Simulation summary

CaVB₄(11-20) surface (P6/mmm), 4.5 Å film / r2SCAN meta-GGA / mean distance to the nearest neighbour: 1.970 Å / distance between the film's outermost nuclei: 4.028 Å / shortest distance between two atoms: 1.668 Å
NaLaSe₂ (R-3m) / DFT-LDA / volume: 26.6 Å³ per atom
ZrAg5 (P4/mmm), (110) surface, 6.2 Å film / HSE06 hybrid DFT / calculated band gap: 0.00 eV
Sc₂HfGe₂(100) surface (P4/mbm), 7.1 Å film / HSEsol (remark: doubtful: it includes the strain energy of another functional's geometry) / surface energy: 2.08 J/m²